First-principles data

Crystal & Space group & Case & Functional & Remark & Result \\
\hline
Sc2Pt2Zn & C2/m, monoclinic & - & HISS & - & density of states within about 0.4 eV of the Fermi energy 0.431 states/eV per atom \\
HfZrW2V4Ge4 & I4mm & - & GGA-PBEsol & - & density of states within about 0.4 eV of the Fermi energy 0.608 states/eV per atom; elastic stiffness c11 406.9 GPa; elastic stiffness c12 39.71 GPa; elastic stiffness c13 128.8 GPa; elastic stiffness c33 349.0 GPa; elastic stiffness c44 95.76 GPa \\
Ca3La3Al2GaSi3 & C2, monoclinic & - & GGA-PBEsol & - & density of states within about 0.4 eV of the Fermi energy 0.599 states/eV per atom; modulus of rigidity (Hill average) 33.84 GPa; Young's modulus E in the Hill approximation 84.35 GPa; highest Γ-point phonon frequency of the simulation cell 338.4 1/cm; formation energy referenced to the Amm2 phases of CaLaGaSi and CaLaAlSi 0.875 meV per atom; Hill-averaged Poisson ratio 0.246 \\
W5Ag & Cmmm, orthorhombic & - & OFR2 & - & density of states within about 0.4 eV of the Fermi energy 0.852 states/eV per atom \\
Ti6NbV2Zn3 & Cmmm, orthorhombic & - & r²SCAN & - & density of states within about 0.4 eV of the Fermi energy 1.296 states/eV per atom; highest Γ-point phonon frequency of the simulation cell 270.3 1/cm; formation energy referenced to the P4/mmm phases of Ti2VZn and Ti2NbZn 9.627 meV per atom \\
ordered Sn0.75Ge0.25Te & P3m1, trigonal & - & r²SCAN & - & density of states within about 0.4 eV of the Fermi energy 0.115 states/eV per atom \\
NbCo5 & Cmmm, orthorhombic & - & GGA-PBEsol & - & density of states within about 0.4 eV of the Fermi energy 1.154 states/eV per atom; spin polarisation in the vicinity of the Fermi level -32.35 %; highest Γ-point phonon frequency of the simulation cell 280.2 1/cm; maximum atom-resolved spin moment 1.243 Bohr magnetons \\
Nb4Rh4Sn3Sb & P-43m & -0.5% biaxial strain in the (111) plane & HSE03 & - & density of states within about 0.4 eV of the Fermi energy 0.760 states/eV per atom; E(ε) − E(0) 0.821 meV per atom; average in-plane stress (σxx + σyy)/2 (tensile > 0) -1.380 GPa \\
ordered Sn0.5Ge0.5MoO4 & Imm2, orthorhombic & - & BLYP & not the ground state & density of states within about 0.4 eV of the Fermi energy 0.305 states/eV per atom; spin polarisation in the vicinity of the Fermi level 15.37 %; maximum atom-resolved spin moment 1.486 Bohr magnetons \\
Cd3HgTl4Cl4 & I-42m & +2.4% biaxial strain in the (001) plane, other dimensions held & r²SCAN & doubtful & density of states within about 0.4 eV of the Fermi energy 0.090 states/eV per atom \\
V6Mo3MnCr2 & Cmmm, orthorhombic & - & HSE & - & density of states within about 0.4 eV of the Fermi energy 0.586 states/eV per atom; highest Γ-point phonon frequency of the simulation cell 355.4 1/cm; formation energy referenced to the P4/mmm phases of V2MoCr and V2MoMn -5.292 meV per atom \\
TaAl2 & P4/mmm, tetragonal & - & sX-LDA & - & density of states within about 0.4 eV of the Fermi energy 0.547 states/eV per atom \\
W3MoSi8 & P4/mmm & - & HSE & - & density of states within about 0.4 eV of the Fermi energy 0.059 states/eV per atom \\
CoNi3Al8 & Pm-3m & - & GGA-PBEsol & - & density of states within about 0.4 eV of the Fermi energy 0.512 states/eV per atom; highest Γ-point phonon frequency of the simulation cell 336.7 1/cm \\
LaRh2PdB & P4/mmm, tetragonal & - & HSE & - & density of states within about 0.4 eV of the Fermi energy 0.160 states/eV per atom; highest Γ-point phonon frequency of the simulation cell 581.0 1/cm \\
Y2ZrC3 & C2/m & - & GGA-PBEsol & - & density of states within about 0.4 eV of the Fermi energy 0.629 states/eV per atom; highest Γ-point phonon frequency of the simulation cell 551.4 1/cm \\